First-principles data

Li3BaMnN3 (R-3, no. 148) by r2SCAN shifted to the HSE06 gap → calculated onset above band gap 0.05 eV, onset of direct absorption at 10 per μm 2.49 eV, direct absorption at 589 nm 0.00 per μm, efficiency of an ideal solar cell 0.5 μm thick by direct absorption 16.3 %
Mg2NiRh (P4/mmm, no. 123) by DFT (r2SCAN) → volume 14 Å³ per atom
C4H8B8N2 (C2/c, no. 15) by r2SCAN+rVV10 shifted to the HSE06 gap → onset of direct absorption at 1 per μm 5.83 eV, calculated onset above band gap 0.17 eV, onset of direct absorption at 10 per μm 5.89 eV, direct absorption at 589 nm 0.00 per μm, efficiency of an ideal solar cell 0.5 μm thick by direct absorption 0.0 %
BiAlS2 (P2/c, no. 13) by DFT (r2SCAN) (remark: metallic, and in good metals electrons carry most of the heat) → bulk over shear modulus 2.94, longitudinal sound speed 4.45 km/s, transverse sound speed 2.15 km/s, mean sound speed 2.42 km/s, Debye temperature 257 K, minimum lattice thermal conductivity 0.62 W/(m K)